Simulation summary

Within OFR2, MgY₂ [Cmcm, No. 63] is found to have a computed band gap Eg of 0.00 eV.
The (10-10) face of Pt₂AuSn₆ [P-31m, No. 162] (11.5 Å thick layer) was studied in r²SCAN, where its computed band gap Eg equals 0.00 eV.
Within r2SCAN+D3(BJ), an atomically thin sheet of In₂Te₅(II) (1-layer) (remark: doubtful: the cells may differ in a second way, such as a distortion that only some of them made, so their differences needn't come from the stated change) is found to have a computed band gap Eg of 1.36 eV.
A (100) film of WPd3 (about 9 Å thick ({0001} on the underlying hexagonal axes)) was studied in HSE12s, where its computed band gap Eg equals 0.00 eV.
The (100) face of TaGa₂Al [I4/mmm, No. 139] (7.6 Å thick layer) was studied in r²SCAN, where its computed band gap Eg equals 0.00 eV.
Within HSE06, the (110) face of Rh₅Ni [P4/mmm, No. 123] (5.7 Å thick layer) is found to have a computed band gap Eg of 0.00 eV.
Mg₄PtSi₂ [R-3m, No. 166] was studied in HISS, where its computed band gap Eg equals 0.00 eV.
An atomically thin sheet of ZrSnS₂Te₂ [Pm, No. 6] (3 layers thick) was studied in r²SCAN, where its computed band gap Eg equals 0.00 eV.
Within GW (G₀W₀@r2SCAN), Sr3Bi2 [P-3m1] is found to have a computed band gap Eg of 0.97 eV.
The (110) face of Ca₂Au₃Al₄Si₂ [Cmmm, No. 65] (8.1 Å thick layer) was studied in r²SCAN, where its computed band gap Eg equals 0.00 eV.
Within rVV10, an atomically thin sheet of YBr₃ [R-3, No. 148] (4 layers thick) is found to have a computed band gap Eg of 3.66 eV.
Within LDA, the (100) face of RuIr₅ [Cmmm, No. 65] (7.6 Å thick layer) is found to have a computed band gap Eg of 0.00 eV.
The (110) surface of CdSiN2 [I-42d] (6.7 Å film) was studied in HISS+SOC, where its computed band gap Eg equals 3.13 eV.
Within HSE06, the (010) face of La₂WMoC₃ [Cm, No. 8] (3.4 Å thick layer) is found to have a computed band gap Eg of 0.00 eV.
Within r2SCAN+D3(BJ)-ATM, an atomically thin sheet of In₈Te₂Se₃S₃ [Cm, No. 8] (1-layer) is found to have a computed band gap Eg of 1.63 eV.
Within HSE06, ScTiNi [Pnma, No. 62] is found to have a computed band gap Eg of 0.00 eV.
The (10-10) surface of Mg3RhPt2 [P-3m1] (3.8 Å film) was studied in HSE06, where its computed band gap Eg equals 0.00 eV.
Within HISS, the (100) face of ScAsS [P4/nmm, No. 129] (9.1 Å thick layer) is found to have a computed band gap Eg of 0.00 eV.
Sr₃ZnTa₂O₉ [P-3m1, No. 164] was studied in HSEsol, where its computed band gap Eg equals 4.87 eV.
Within LDA, the (101) face of NbPd₂Al₃ [P4/mmm, No. 123] (14.1 Å thick layer) is found to have a computed band gap Eg of 0.00 eV.
The (010) surface of In5PAs3Sb [Imm2] (8.7 Å film) was studied in HSE06, where its computed band gap Eg equals 1.26 eV.
Within PBEsol+DMFT, the (100) face of NbPt₂ [Immm, No. 71] (4.2 Å thick layer) is found to have a computed band gap Eg of 0.00 eV.
AgSn4 [Ccce] was studied in HSE06, where its computed band gap Eg equals 0.00 eV.
The (100) surface of Sc2Al3Ge2 [C2/m] (9.6 Å film) was studied in HSE06, where its computed band gap Eg equals 0.00 eV.